The reaction O-H* + Hf(MeCp)2Me(OMe) → O-Hf(MeCp)2(OMe)* + CH4 (Hf(MeCp)2Me(OMe) = methoxo(methyl)bis(methylcyclopentadienyl)hafnium) on methyl-terminated amorphous SiO2 with residual OH (2.8 Si-CH3 and 1.4 OH per nm²), a model of SiOCH (1.45 nm² cell, gas at 10 Pa) was studied in transition-state theory on HSE06-D3(BJ)//r2SCAN+rVV10 (remark: r2SCAN+rVV10 missed its lab check on sticking probabilities; one patch of a glass that a learned potential made; the slab may have a lower form; with estimated vibrations), where its log10 of the net rate per site in s⁻¹, ignoring competing reactions (150 °C) equals 0.5, its log10 of the net rate per site in s⁻¹, ignoring competing reactions (250 °C) equals -0.2, its log10 of the net rate per site in s⁻¹, ignoring competing reactions (350 °C) equals -0.6 and its log10 of the net rate per site in s⁻¹, ignoring competing reactions (450 °C) equals -0.9.